Computed values

Y2GeMoO8 in I-4, no. 82 by hybrid DFT (HSE06) => calculated smallest direct gap 4.03 eV, calculated band gap including spin-orbit coupling 3.88 eV
ordered RhIn0.5Ga0.5 in P4/mmm, no. 123 by DFT (r2SCAN) => rhodium electric field gradient (V_zz) -2.10 ×10²¹ V/m², rhodium electric field gradient (EFG) asymmetry parameter 0.97, indium electric field gradient (V_zz) -3.56 ×10²¹ V/m², indium electric field gradient (EFG) asymmetry parameter 0.00, In quadrupolar coupling constant C_Q (absolute value) 66.5 MHz, In NQR frequency ν_NQR (highest line) 11.1 MHz
Ca13Mg2 in P-1, no. 2 by DFT (r2SCAN) => stiffness matrix element C24 -1.3 GPa, stiffness matrix element C25 3.9 GPa, stiffness matrix element C26 -1.4 GPa, stiffness matrix element C34 1.2 GPa, stiffness matrix element C35 -9.5 GPa, stiffness matrix element C36 1.5 GPa
CrCl2F4 in C2/m, no. 12 by r2SCAN+rVV10 => optical reflectivity R at 450 nm 15 %, optical reflectivity R at 550 nm 12 %, optical reflectivity R at 633 nm 33 %, optical reflectivity R at 650 nm 34 %
PdAg6Au in P-6m2, no. 187 by DFT (r2SCAN) => modulus of rigidity (G) 34.4 GPa, Young's modulus 94.1 GPa, Poisson's ratio ν 0.37, density 11.6 g/cm3, bulk modulus B 118 GPa, universal anisotropy index (5G_V/G_R + K_V/K_R − 6) 0.32
Sr2PdZn7 in P-4m2 by DFT (r2SCAN) => mean net atomic charge of Sr from Bader analysis 1.38 e, mean net atomic charge of Pd from Bader analysis -0.82 e, mean net atomic charge of Zn from Bader analysis -0.28 e
Nb4FeSi in I422, no. 97 by DFT (r2SCAN) => mean Nb Bader volume 16.4 Å3, mean Fe Bader volume 14.6 Å3, mean Si Bader volume 17.0 Å3
Cs3Rb2KH6 in C2/m, no. 12 by r2SCAN+rVV10 => rubidium electric field gradient (V_zz) 2.21 ×10²¹ V/m², rubidium electric field gradient (EFG) asymmetry parameter 0.29, Rb quadrupolar coupling constant C_Q (absolute value) 7.13 MHz, Rb NQR frequency ν_NQR (highest line) 3.62 MHz, potassium electric field gradient (V_zz) 0.77 ×10²¹ V/m², potassium electric field gradient (EFG) asymmetry parameter 0.29
LaTaRu in P4/nmm, no. 129 by DFT (r2SCAN) => lanthanum electric field gradient (V_zz) 0.37 ×10²¹ V/m², lanthanum electric field gradient (EFG) asymmetry parameter 0.00, La quadrupolar coupling constant C_Q (absolute value) 1.84 MHz, La NQR frequency ν_NQR (highest line) 0.395 MHz, tantalum electric field gradient (V_zz) 19.6 ×10²¹ V/m², tantalum electric field gradient (EFG) asymmetry parameter 0.00
C15H11ClLiN3O4 in P-1, no. 2 by r2SCAN+rVV10 => H 1s PDOS per atom integrated over occupied states 0.7, band center ε_1s − E_VBM of occupied H states -5.88 eV, Cl 3p PDOS per atom integrated over occupied states 1.4, band center ε_3p − E_VBM of occupied Cl states -8.20 eV
ScP2O7 in P21, no. 4 by DFT (r2SCAN) => scandium electric field gradient (V_zz) -1.16 ×10²¹ V/m², scandium electric field gradient (EFG) asymmetry parameter 0.88, Sc quadrupolar coupling constant C_Q (absolute value) 6.15 MHz, Sc NQR frequency ν_NQR (highest line) 1.21 MHz
TiVN2 in P4/mmm, no. 123 by DFT (r2SCAN) => Ti 3d PDOS per atom integrated over occupied states 2.4, Ti 3d-band center vs. E_F (occupied states) -4.45 eV, V 3d PDOS per atom integrated over occupied states 3.5, V 3d-band center vs. E_F (occupied states) -3.10 eV, N 2p PDOS per atom integrated over occupied states 4.2, N 2p-band center vs. E_F (occupied states) -5.50 eV
orthorhombic perovskite GdCoO3 by r2SCAN+U => valence-band effective DOS at 300 K 9.8e+19 cm⁻³, E(VB) − E(VB−1) in the spin channel of the valence-band maximum 0.02 eV, magnitude of the VBM offset between spin channels 0.09 eV
TiNbCrIr in F-43m, no. 216 by DFT (r2SCAN) => D(E_F) 0.27 per eV per atom
γ-anhydrous sodium tetraborate by DFT (r2SCAN) => B 2p PDOS per atom integrated over occupied states 1.1, band center ε_2p − E_VBM of occupied B states -5.35 eV, O 2p PDOS per atom integrated over occupied states 5.0, band center ε_2p − E_VBM of occupied O states -3.15 eV
Pd5Sb2Te2 in C2/m, no. 12 by DFT (r2SCAN) => absorption cross section per unit volume of a small sphere in water from 400 to 700 nm 22 μm²/μm³, absorption cross section per unit volume of a small sphere in water from 700 to 1350 nm 4.3 μm²/μm³
La4NiB14 in P4/mnc by DFT (r2SCAN) => lanthanum electric field gradient (V_zz) -7.12 ×10²¹ V/m², lanthanum electric field gradient (EFG) asymmetry parameter 0.68, La quadrupolar coupling constant C_Q (absolute value) 35.5 MHz, La NQR frequency ν_NQR (highest line) 7.23 MHz, nickel electric field gradient (V_zz) 3.58 ×10²¹ V/m², nickel electric field gradient (EFG) asymmetry parameter 0.00
CaYCuTe2S in Cmcm, no. 63 by DFT (r2SCAN) => sulfur electric field gradient (V_zz) 5.56 ×10²¹ V/m², sulfur electric field gradient (EFG) asymmetry parameter 0.55, S quadrupolar coupling constant C_Q (absolute value) 9.34 MHz, S NQR frequency ν_NQR (highest line) 4.90 MHz
ScHf2Ag in Pmma, no. 51 by DFT (r2SCAN) => mean Sc Bader volume 12.8 Å3, mean Hf Bader volume 22.8 Å3, mean Ag Bader volume 26.3 Å3
lutetium(III) fluoride (LuF3) in Pm-3m, no. 221 by DFT (r2SCAN) => atomic volume 19.4 Å^3/atom
MgIn6Ga in P4/mmm, no. 123 by DFT (r2SCAN) => magnesium electric field gradient (V_zz) 0.10 ×10²¹ V/m², magnesium electric field gradient (EFG) asymmetry parameter 0.00, Mg quadrupolar coupling constant C_Q (absolute value) 0.499 MHz, Mg NQR frequency ν_NQR (highest line) 0.150 MHz, gallium electric field gradient (V_zz) 1.16 ×10²¹ V/m², gallium electric field gradient (EFG) asymmetry parameter 0.00
HfZr2C2 in C2/c, no. 15 by DFT (r2SCAN) => plasma frequency 3.64 eV, root-mean-square Fermi velocity 4.06 ×10⁵ m/s, ρ_0 × λ 16.8 ×10⁻¹⁶ Ω m², ω_p,min 2.80 eV, largest principal plasma frequency 4.14 eV, ρλ product along the best axis 14.3 ×10⁻¹⁶ Ω m²
As8Te3 in R-3m, no. 166 by r2SCAN+rVV10 => bulk modulus B_0 40 GPa
CaPd4InSn2 in R-3m, no. 166 by DFT (r2SCAN) => imaginary part of the interband dielectric function at 3 eV 11, imaginary part of the interband dielectric function at 5 eV 6.9